compound; case; functional; remark; result
4-atom Mo cluster on bare C54-TiSi2(001); not reacted with the substrate; RPBE; "the same calculation in r2SCAN+rVV10 missed its lab check; rests on an intact structure that is metastable against reacting with the surface; the thin slab distorts; the surface is metastable, as it has a lower form"; energy of the heaped or upright form less the flat-lying form 1.95 eV
amorphous InGaZnO4; "O atom (bonded to 1 In, 2 Ga and 1 Zn; 2.76 Å from the defect) at an O vacancy (charge +2; the missing O was bonded to 2 In and 1 Zn; nearest metals Zn at 2.1 Å, In at 2.2 Å, In at 2.4 Å, Ga at 3.1 Å and Ga at 3.4 Å)"; r²SCAN; "such values missed their lab check; a learned potential made the glass"; "oxygen-17 quadrupolar coupling C_Q 2.21 MHz; electric field gradient asymmetry parameter 0.49"